DFT results

Calculations on wurtzite GaN with Zn on 4.17% of the cation sites and Zr on 4.17% of the cation sites (stress-free, one quasi-random Ga44Zn2Zr2N48 cell, single domain) with r²SCAN+rVV10 yield a clamped-ion contribution to the piezoelectric constant e33 of -0.90 C/m2, a piezoelectric tensor component e33, internal-displacement contribution of 1.82 C/m2 and an elastic constant C33 without internal-strain relaxation of 446 GPa.

With r²SCAN+rVV10, we obtain for Pca2₁ HfO₂ with 6.25% La on cation sites, compensated by vacancies on 1.56% of O sites ((001) film with ε_xx = ε_yy = +2% in the film plane, one quasirandom Hf₃₀La₂O₆₃ supercell, monodomain, index 1 for the long axis, index 3 for the polarization direction relative to fluorite) a clamped-ion contribution to the piezoelectric constant e33 of 0.54 C/m2, a piezoelectric tensor component e33, internal-displacement contribution of -2.65 C/m2 and an elastic constant C33 without internal-strain relaxation of 417 GPa.

Calculations on wurtzite-type AlN with magnesium substituted on 25% and silicon on 25% of the cation sites (stress-free, Al₂₄Mg₁₂Si₁₂N₄₈ SQS supercell, one configuration, monodomain) with r²SCAN+rVV10 yield a clamped-ion contribution to the piezoelectric constant e33 of -0.42 C/m2, a piezoelectric tensor component e33, internal-displacement contribution of 1.89 C/m2 and an elastic constant C33 without internal-strain relaxation of 461 GPa.

With r²SCAN+rVV10, we obtain for P6_3mc GaN (stress-free, single domain) a clamped-ion contribution to the piezoelectric constant e33 of -0.87 C/m2, a piezoelectric tensor component e33, internal-displacement contribution of 1.66 C/m2 and an elastic constant C33 without internal-strain relaxation of 466 GPa.